{"formula": "PtK3O2", "sg": "#136", "xc": "DFT-PBE", "volume [Å³ per atom]": 23.4}
{"formula": "MnP-type PdSi", "sg": "#62", "case": "(010) surface plane, 5.2 Å slab", "xc": "DFT-PBEsol", "surface energy [J/m²]": 1.55}
{"formula": "FeNi3", "sg": "#139", "case": "(100) surface plane, 7.0 Å slab", "xc": "DFT-PBEsol", "surface energy [J/m²]": 2.73}
{"formula": "SiGe", "sg": "Cmc21", "xc": "Tersoff (force field)", "highest zone-centre vibration of the computed cell [cm⁻¹]": 446.5, "energy of mixing from Ge and Si in the P63/mmc structure [meV/atom]": 8.963}